| crystal | space group | system | theory | remark | result |
|---|---|---|---|---|---|
| high quartz (silica) | - | under an applied pressure of 6 GPa | r²SCAN+D3(BJ) | doubtful: it includes the strain energy of another functional's geometry | enthalpy relative to the I4/mmm structure -163.3 meV/atom |
| monoclinic Hf3TiN4 | C2/m, No. 12 | - | PBEsol | - | density of states within about 0.2 eV of the Fermi level 0.370 states/eV per atom |